Computed values

Within ωB97M-V//r2SCAN+rVV10, the reaction O-H* + SiH2(NEt2)2 → O-SiH2(NEt2)* + HNEt2 (first ligand exchange) on amorphous SiO2 with 4.1 OH groups per square nanometer (1.45 nm² cell) (remark: r2SCAN+rVV10 missed its lab check on barriers; a higher saddle may lie on the way; one patch of a glass that a learned potential made; the by-product is still bonded) is found to have an Ea,rev (from adsorbed products) of 0.21 eV.

Within HSE06-D3(BJ)//r2SCAN+rVV10, the etch step (*Ge)SiF3 + HF(g) → *GeH + SiF4(g) (HF breaking the last Si-Ge back bond; once the site has reacted with 2 F2; Ge in place of two of the site's Si neighbours) on (2×1)-reconstructed Si(100) carrying one F on every dimer atom (1.18 nm² cell) (remark: r2SCAN+rVV10 missed its lab check on barriers; a barrierless path may exist; a higher saddle may lie on the way; a lower path may exist; other bonds change too; the saddle covers only a later part of the step; the saddle covers only part of the step) is found to have a reverse activation barrier relative to the adsorbed products of 2.07 eV.

Within rev-vdW-DF2//r2SCAN+rVV10, the reaction BH2* + H* → BH* + H2(g) (elimination from an adsorbed fragment; the group's H leaves with the other site's H) at neighbouring atoms of two dimers in one row (Ge-BH2 and Ge-H) on otherwise hydrogen-covered silicon (001)-(2×1) surface (2.36 nm² cell) (remark: not checked against measurements; a lower path may exist; other bonds change too; the path's product lies well above the lowest; the surface rearranged as it relaxed) is found to have an Ea,rev (from adsorbed products) of 0.93 eV.

Within HISS, a Si•(O₂Si) dangling bond near the Si(110)/SiO2 boundary (1.4 Å into the amorphous SiO2 from interface 1, total charge 0, reaction: Si• + NH3 → Si-NH2 + H) (remark: one path at one site in one model; the released atom ends up bonded, not free; an end point may not be fully relaxed; more than one step, with one saddle converged; the path dips below its end; not checked against measurements) is found to have a backward barrier of 0.64 eV.